[rev-vdW-DF2//r²SCAN+rVV10] clean Cu(111), reaction Co(CO)3(NO) → Co(CO)2(NO)* + CO* at a full inhibitor layer of butanethiol (bound by BuSH → C4H9S* + ½ H2; 6.1 per nm²), 1.48 nm² cell (remark: not checked against measurements; from a constrained structure, not a true saddle; the inhibitors move aside, over an unknown barrier): transition-state energy (relative to the separated reactants) = 3.60 eV, activation barrier (from the adsorbed state) = 3.90 eV, shift of the transition-state energy by the inhibitor (inhibited less uninhibited surface, each at its best site) = 4.02 eV
[optB88-vdW//r²SCAN+rVV10] bare Ru(0001), reaction [C8H17S]* + Ru(tmm)(CO)3 → [C8H17S]Ru(tmm)(CO)2* + CO (Ru(tmm)(CO)3 = tricarbonyl(trimethylenemethane)ruthenium) at a full inhibitor layer of 1-octanethiol (bound by OctSH → C8H17S* + ½ H2; 5.7 per nm²), 1.57 nm² cell (remark: not checked against measurements; from a constrained structure, not a true saddle): transition-state energy (relative to the separated reactants) = 3.52 eV, activation barrier (from the adsorbed state) = 3.94 eV
[r²SCAN+rVV10] OH-terminated amorphous SiO2 (4.1 OH nm⁻²), reaction [C4H12NSi]* + RuCpEt(CO)2 → [C4H12NSi]Ru(C5H5)Et(CO)* + CO (RuCpEt(CO)2 = dicarbonyl(cyclopentadienyl)(ethyl)ruthenium) at a full inhibitor layer of bis(dimethylamino)dimethylsilane (bound by SiMe2(NMe2)2 + H* → SiC4H12N* + C2H7N; 2.1 per nm²), less one molecule per cell,, 1.45 nm² cell (remark: not checked against measurements; an unconfirmed saddle; one patch of a glass that a learned potential made; the reference layer relaxed to a lower form; the slab has a lower form): transition-state energy (relative to the separated reactants) = 1.84 eV, activation barrier (from the adsorbed state) = 2.61 eV
[RPBE//r²SCAN+rVV10] TiN (100), bare, reaction C4H7O* + H2O → butanal + OH* at a full inhibitor layer of butanal (bound by butanal → C4H7O* + ½ H2; 5.6 per nm²), 1.78 nm² cell (remark: r2SCAN+rVV10 missed its lab check on layers' densities and losses): transition-state energy (relative to the separated reactants) = -0.29 eV, reaction energy (from the separated reactants to the separated products, with the surface annealed) = -1.57 eV
[rev-vdW-DF2//r²SCAN+rVV10] clean W(110), reaction [C4H9S]* + HfCpCl3 → Cl* + [C4H9S]Hf(C5H5)Cl2 (HfCpCl3 = trichloro(cyclopentadienyl)hafnium) at a full inhibitor layer of butanethiol (bound by BuSH → C4H9S* + ½ H2; 6.1 per nm²), less one molecule per cell,, 1.48 nm² cell (remark: not checked against measurements; from a constrained structure, not a true saddle; the reference layer relaxed to a lower form): transition-state energy (relative to the separated reactants) = 1.41 eV, activation barrier (from the adsorbed state) = 1.84 eV
[optB88-vdW//r²SCAN+rVV10] OH-terminated amorphous HfO2 (6.7 OH nm⁻²), reaction O-[C4H12NSi]* + Hf(NO3)4 → O-Hf(NO3)3* + [C4H12NSi]NO3 at a full inhibitor layer of bis(dimethylamino)dimethylsilane (bound by SiMe2(NMe2)2 + H* → SiC4H12N* + C2H7N; 1.7 per nm²), 1.19 nm² cell (remark: not checked against measurements; an unconfirmed saddle; one patch of a glass that a learned potential made): transition-state energy (relative to the separated reactants) = 1.06 eV, activation barrier (from the adsorbed state) = 1.86 eV
[rev-vdW-DF2//r²SCAN+rVV10] clean Mo(110), reaction MoO2Cl2 → MoO2Cl2* (between the inhibitors) at a full inhibitor layer of hexanethiol (bound by HexSH → C6H13S* + ½ H2; 5.9 per nm²), less one molecule per cell,, 1.54 nm² cell (remark: not checked against measurements; the inhibitors move aside, over an unknown barrier; the reference layer relaxed to a lower form; the top may be a constrained point on the way into the layer): transition-state energy (relative to the separated reactants) = 0.00 eV
[ωB97M-V//r²SCAN+rVV10] hydroxylated wz-ZnO(0001) slab with a bridging OH surface density of 5.6 nm⁻², reaction O-H* + HfCl4 → O-HfCl3* + HCl at a full inhibitor layer of (dimethylamino)trimethylsilane (bound by SiMe3(NMe2) + H* → SiC3H9* + C2H7N; 2.8 per nm²), 1.44 nm² cell (remark: not checked against measurements; a surface atom is drawn up, over an unknown barrier; from a constrained structure, not a true saddle; other bonds change too; the polar slab has an unscreened field; the top may be a constrained point on the way into the layer): transition-state energy (relative to the separated reactants) = 0.08 eV, shift of the transition-state energy by the inhibitor (inhibited less uninhibited surface, each at its best site) = 2.98 eV
[RPBE//r²SCAN+rVV10] Ru(0001) surface covered by disordered RuO2 with 3.8 OH/nm² (Ru native-oxide model), reaction AlMe3 → C3H8Al* + H* (by C-H scission; AlMe3 = trimethylaluminium), 1.57 nm² cell (remark: r2SCAN+rVV10 missed its lab check on barriers; a structure isn't fully relaxed; its electronic state is in doubt; one patch of a glass that a learned potential made; other bonds change too; the reference surface relaxed to a lower form): transition-state energy (relative to the separated reactants) = 0.66 eV, largest barrier from a minimum on the path itself = 1.69 eV
[rev-vdW-DF2//r²SCAN+rVV10] amorphous Al2O3 with 7.2 OH per nm², reaction O-[C3H9Si]* + ZnEt2 → O-ZnEt* + [C3H9Si]Et (ZnEt2 = diethylzinc) at a full inhibitor layer of (dimethylamino)trimethylsilane (bound by SiMe3(NMe2) + H* → SiC3H9* + C2H7N; 2.7 per nm²), 1.11 nm² cell (remark: not checked against measurements; one patch of a glass that a learned potential made; the slab has a lower form): transition-state energy (relative to the separated reactants) = 1.48 eV, activation barrier (from the adsorbed state) = 2.10 eV, reaction energy (from the separated reactants to the adsorbed products) = -0.13 eV, reaction energy (from the separated reactants to the separated products) = 0.37 eV
[r²SCAN+rVV10] clean distorted cubic-phase TaN(100), reaction Hf(NMe2)4 → Hf(NMe2)3* + NMe2* (Hf(NMe2)4 = tetrakis(dimethylamido)hafnium) at a full inhibitor layer of 3-hexyne (bound by hexyne → C6H9* + ½ H2; 3.2 per nm²), less one molecule per cell,, 1.54 nm² cell (remark: not checked against measurements; from a constrained structure, not a true saddle; its electronic state is in doubt; the ideal slab's distortion is peculiar to this cell): transition-state energy (relative to the separated reactants) = 0.29 eV, activation barrier (from the adsorbed state) = 1.41 eV, shift of the transition-state energy by the inhibitor (inhibited less uninhibited surface, each at its best site) = 3.63 eV